## BaIr2Al9 in P6/mmm, No. 191
r²SCAN results
formation energy per atom: -0.62 eV/atom

## vanadyl arsenate (VO(AsO4)) in P21/c, No. 14
r2SCAN+rVV10 results
formation energy per atom: -1.88 eV/atom

## MnCu3 in Pm-3m, No. 221
r²SCAN results
formation energy per atom: 0.01 eV/atom

## PbSn2O6 in P42/mnm, No. 136
r²SCAN results
formation energy per atom: -1.56 eV/atom

## Ca7AgCu6O12Cl4 in P1
r2SCAN+rVV10 results
formation energy per atom: -1.95 eV/atom

## B6O in R-3m
r²SCAN results
formation energy per atom: -0.75 eV/atom

## Hf3TiB8O20 in P1
r²SCAN results
formation energy per atom: -2.96 eV/atom

## RbSbTe2 in R-3m, No. 166
r2SCAN+rVV10 results
formation energy per atom: -0.61 eV/atom